Calculated properties

A neutral missing tantalum atom (v_Ta) in TaIrRhZn (I-4m2, No. 119) (32-atom cell) was studied in GGA-PBEsol, where its electronic DOS in a window of about ±0.4 eV centered on the Fermi energy equals 0.409 states/eV per atom.
Within r²SCAN, a (100)-oriented surface of Cu3Sn (I4/mmm, No. 139) (9.6 Å film) is found to have a surface energy γ of 1.11 J m⁻².
Within PBEsol+D3(BJ), iodine replacing selenium (I_Se) in SiSSe (Cmmm, No. 65) (1 in 16) is found to have a computed largest energy gap near the Fermi level of 1.691 eV and a computed energy gap between occupied and unoccupied states of 0.000 eV.
Within HSE, the (100) surface of Ta3W3Mo2 (Immm) (8.0 Å film) is found to have a computed E_g of 0.00 eV.
Antimony replacing selenium (Sb_Se) (site 1 of 2) in Sn3S4Se2 (P3m1, No. 156) (12.5% Sb) was studied in r2SCAN+D3(BJ) (remark: doubtful: the moment doesn't fit the electron count, so bands are partly filled on this k-mesh), where its total spin magnetic moment of the cell equals 0.778 μB and its largest on-site spin moment equals 0.201 μB.
Within r²SCAN, Cr5MoGe2 (P-4m2, No. 115) is found to have an atomic volume of 12.3 Å^3/atom.
A free-standing 2D crystal of VNICl3 was studied in LDA, where its ionization potential (IP) equals 6.53 eV.
Within r²SCAN, a (10-11)-oriented surface of V2Pd2C (R-3m, No. 166) (7.3 Å film) is found to have an electronic DOS in a window of about ±0.2 eV centered on the Fermi energy of 0.775 states/eV per atom.
Within r²SCAN, tungsten replacing zirconium (W_Zr) in Y3ZrO (R-3m, No. 166) (1 in 7) is found to have an energy of substitution of 1.32 eV.
Within r²SCAN, DyAgSn (P63mc, No. 186) is found to have a spin polarisation in the vicinity of the Fermi level of -91.77 % and a largest on-site spin moment of 4.838 μB.
A free-standing 2D crystal of PdSnSe3 was studied in LDA (remark: doubtful: the average over energy may be far from the value at the Fermi level itself, and can even change the other way), where its electronic DOS in a window of about ±0.4 eV centered on the Fermi energy equals 0.431 states/eV per atom.
Within LDA, ordered Hf0.5Zr2.5Ru2 (P4/mmm, No. 123) is found to have an electronic DOS in a window of about ±0.4 eV centered on the Fermi energy of 0.641 states/eV per atom.
Within MACE-MPA-0+D3(BJ) (machine-learned potential), ordered In0.25Ga0.75P0.75Sb0.25 (Pm, No. 6) is found to have an atomic volume of 23.7 Å^3/atom.
The (100) surface of Au4In2SnSb (I4/mmm) (5.6 Å film) was studied in HSE (remark: doubtful: it includes the strain energy of another functional's geometry), where its surface energy γ equals 0.39 J m⁻².
Ti3InAl2 (P4/mmm, No. 123) was studied in r²SCAN, where its a-axis length equals 2.883 Å and its unit-cell edge length c equals 12.28 Å.
A neutral missing cadmium atom (v_Cd) (site 1 of 6) in ordered Cd0.75Zn0.25S (P3m1, No. 156) (48-atom cell) was studied in DD-RSH-CAM (remark: doubtful), where its total spin magnetic moment of the cell equals 0.000 μB and its largest on-site spin moment equals 0.104 μB.